* YZrSbO6 [P-31c, no. 163]: DFT (r2SCAN) energy relative to the P312 order -3.116 meV/atom
* BaRhBiO6 [P-31c, no. 163]: BEEF-vdW (remark: doubtful: it includes the strain energy of another functional's geometry) energy relative to the P312 order -1.470 meV/atom
* SrCuO6I [P-31m, no. 162]: mBEEF (remark: doubtful: it includes the strain energy of another functional's geometry) energy relative to the P312 order 391.2 meV/atom
* LaSnSbO6 [P-31c, no. 163]: HSE12 (remark: doubtful: it includes the strain energy of another functional's geometry) energy relative to the P312 order -0.336 meV/atom
* HfNbSnS6 [P-31c, no. 163]: MACE-MPA-0 (machine-learned potential) (remark: doubtful: it includes the strain energy of another functional's geometry) energy relative to the P312 order -2.429 meV/atom
* LaPtSbO6 [P-31c, no. 163]: DFT (PBEsol) energy relative to the P312 order -0.176 meV/atom
* BaVAsO6 [P-31c, no. 163]: DFT (PBEsol) energy relative to the P312 order -0.133 meV/atom, hole mass (harmonic mean over directions) 1.405 m_e
* BaPtBiO6 [P-31m, no. 162]: rSCAN (remark: doubtful: it includes the strain energy of another functional's geometry) energy relative to the P312 order 15.27 meV/atom
* CsCaBiBr6 [P-31m, no. 162]: WC (remark: doubtful: it includes the strain energy of another functional's geometry) energy relative to the P312 order 60.69 meV/atom
* NaLiCuF6 [P-31m, no. 162]: N12 (remark: doubtful: it includes the strain energy of another functional's geometry) energy relative to the P312 order 186.0 meV/atom
* CsLiHgF6 [P-31m, no. 162]: DFT (r2SCAN) (remark: doubtful: two programs disagree under PBEsol) energy relative to the P312 order 121.8 meV/atom
* Na2TeF6 [P-31m, no. 162], P-31m order with 33% unlike pairs: DFT-LDA energy relative to the P312 order 330.5 meV/atom
* SnTiPtSe6 [P-31c]: vdW-DF (remark: doubtful: it includes the strain energy of another functional's geometry) energy relative to the P312 order -1.194 meV/atom